{"compound": "Sm2SiI2", "space_group": "R-3m", "method": "rev-vdW-DF2", "mass per unit volume [g/cm^3]": 5.80, "energy relative to competing phases [meV atom⁻¹]": -5, "total DOS at the Fermi energy [per eV per atom]": 0.15}
{"compound": "hexagonal InCuY(11-21)", "space_group": "#189", "method": "RPBE", "RPBE adsorption energy of N [eV]": -1.44}
{"compound": "Ga-doped (10^19.5 cm⁻³) SiGe with x_Ge = 45% and a growth temperature of 600 °C", "method": "Our DFT code (r2SCAN)", "remark": "an upper limit", "log₁₀ of the concentration of compensating charges in cm⁻³": 12}
{"compound": "Rh₂Lu Laves phase", "method": "GGA-PBE", "E_form [eV/atom]": -0.73}
{"compound": "tetragonal Al₂TeO₆", "space_group": "#136", "method": "NEVPT2", "⁴A2→⁴T2 transition energy of Cr³⁺ [eV]": 2.28, "E(⁴T_1(F)) of Cr³⁺ [eV]": 3.32}
{"compound": "rhombohedral AlSiS₃", "space_group": "#148", "method": "r²SCAN", "theoretical bandgap [eV]": 2.89}
{"compound": "GaSe, doped with 10^18.6 cm⁻³ Be, grown at 900 °C with anion share 1 and 10^−2 bar of hydrogen, annealed at 575 °C", "method": "VASP (PBEsol with hybrid band edges)", "log₁₀ of the valence-band hole concentration in cm⁻³": 13.64, "E_A − E_V [eV]": 0.297, "base-10 logarithm of the equilibrium solubility in cm⁻³": 17.92, "dopant supersaturation [eV]": 0.249}
{"compound": "A15 Mo₃Ge(1 0 0)", "space_group": "#223", "method": "r²SCAN", "specific surface energy [J/m^2]": 2.48}
{"compound": "orthorhombic La₂SeS₂", "space_group": "#62", "method": "HSE", "theoretical smallest valence-to-conduction band separation at the same k-point [eV]": 1.49}
{"compound": "tetragonal Rb₃BN₂", "space_group": "#139", "method": "r2SCAN+rVV10", "E_form [eV/atom]": -0.50}
{"compound": "Si: the Si(001) surface with 1 Br, 1 Cl, 1 Si and 1 H added, structure 5f4dec", "method": "Our DFT code (PBEsol)", "energy referenced to the starting point [eV]": 0.42}
{"compound": "triclinic Sb₂Te₅O₁₆F₈", "space_group": "#2", "method": "DD-RSH-CAM", "theoretical E_g (DD-RSH-CAM) [eV]": 5.27}
{"compound": "trigonal PtBaRaK", "space_group": "#156", "method": "GGA-PBEsol", "mass per unit volume [g/cm^3]": 4.90, "total DOS at the Fermi energy [per eV per atom]": 0.54}
{"compound": "monoclinic BeBaS₂(1 1 1)", "space_group": "#15", "method": "r2SCAN+rVV10", "specific surface energy [J/m^2]": 0.50}
{"compound": "GeO", "space_group": "Pnma", "method": "vdW-DF3-opt2", "mass per unit volume [g/cm^3]": 4.60, "energy relative to competing phases [meV atom⁻¹]": 85}
{"compound": "beryllium-doped GaP containing 20 mol% InP, with a dopant concentration of 10^17.6 cm⁻³, after growth in 10^−1 bar of hydrogen at 720 °C and anion share 1 followed by annealing at 550 °C", "method": "VASP (PBEsol)", "log₁₀ of the valence-band hole concentration in cm⁻³": 17.54, "E_A − E_V [eV]": 0.0380, "dopant supersaturation [eV]": -0.396}